In the lab, Al2Ca3O12Si3 (Ia-3d) shows a formation enthalpy of -6643.1 kJ/mol (garnet (grossular), 298.15 K). LDA predicts that cubic Al$_{2}$Ca$_{3}$O$_{12}$Si$_{3}$ (space group Ia-3d) has an energy of formation of -3.44 eV per atom.